trigonal MnCoGa (space group P-3m1) by DFT-r2SCAN → atomic volume 12.7 A^3/atom
tetragonal TaOBr3 (space group P42/mnm) by r2SCAN+rVV10 → net magnetization 0.00 Bohr magnetons per atom